Computed values

amorphous HfO$_2$ surface with an OH density of 6.7 nm⁻², reaction O-[C6H12BO2]* + Hf(NMe2)4 → O-Hf(NMe2)3* + [C6H12BO2]NMe2 (Hf(NMe2)4 = tetrakis(dimethylamido)hafnium) at a full inhibitor layer of pinacolborane (bound by HBpin + H* → BC6H12O2* + H2; 3.3 per nm²), less one molecule per cell,, 1.19 nm² cell, gas at 10 Pa | transition-state theory on ωB97M-V//r2SCAN+rVV10 (remark: not checked against measurements; from a constrained structure, not a true saddle; one patch of a glass that a learned potential made; the true top may be higher; with estimated vibrations) | Arrhenius parameter E$_a$ for the rate constant from the adsorbed state at 250 °C: 1.21 eV | log10 of the rate constant from the adsorbed state in s⁻¹ at 250 °C: -4.2 | common logarithm of the rate coefficient for the reverse process (per second) at 250 °C: 7.0 | log10 of the reactive sticking coefficient at 250 °C: -14.0